With HSE06 hybrid DFT, we obtain for LiAuSe in Fddd a theoretical Eg^dir of 2.47 eV.